Within DFT-r2SCAN, ScTaO4 (P-4m2) is found to have a volume of 10.6 Å3/atom.

Within DFT-PBE, TiWAl₂ (P3m1, no. 156) is found to have a ρ of 7.300 g/cm^3, an average nearest-neighbor distance ⟨dNN⟩ of 2.788 angstrom, a lattice constant a of 2.868 angstrom, a c of 27.36 angstrom and a ⟨dNN⟩ (W site, 12-fold coordination) of 2.841 angstrom.

NaLiAsPN₄ (I-4, no. 82) (-1.5% uniaxial strain along [001]) was studied in DFT-PBEsol, where its effective mass of electrons equals 0.53 m_e.

Within DFT-PBEsol, AlBN₂ (R3m, no. 160) is found to have a formation energy from the elements of -1.01 eV/atom.

HfVTi₂O₈ (P422, no. 89) was studied in PET-OMat-S (machine-learned potential), where its volume equals 10.1 Å3/atom.

NiPd (Pm-3m, no. 221) (at 1.5 GPa) was studied in DFT-PBE, where its magnetic moment equals 0.52 μB per atom.

Within PBE0@PBE, La₂WO₆ (Ccce, no. 68) is found to have a computed minimum direct energy gap of 5.613 eV.

Within DFT-PBEsol, Li₂MgTa₂O₇ (I4/mmm, no. 139) is found to have an effective mass of electrons of 0.43 m_e.